Calculated properties

[transition-state theory with Eckart tunneling on PBE0-D3(BJ)//ωB97X-D3(BJ)] gas-phase reaction between MoO2I2 and H2 yielding the addition product MoH(O)(OH)I2 (remark: not checked against measurements; may be far slower at low pressure): log10 of the high-pressure-limit rate constant (cm³ molecule⁻¹ s⁻¹) at 100 °C = -33.3, log10 of the high-pressure-limit rate constant (cm³ molecule⁻¹ s⁻¹) at 200 °C = -29.1, log10 of the high-pressure-limit rate constant (cm³ molecule⁻¹ s⁻¹) at 300 °C = -26.1, log10 of the high-pressure-limit rate constant (cm³ molecule⁻¹ s⁻¹) at 400 °C = -24.0